First-principles data

CsNa2BN2 (I4/mmm) / r2SCAN shifted to the HSE06 gap / E_onset (direct absorption, α = 1/μm): 4.84 eV / computed E_onset − E_g: 1.27 eV / E_onset (direct absorption, α = 10/μm): 5.15 eV / linear absorption coefficient (direct transitions, 589 nm): 0.00 per μm / photovoltaic efficiency limit of a 0.5 μm film from direct optical transitions: 0.0 %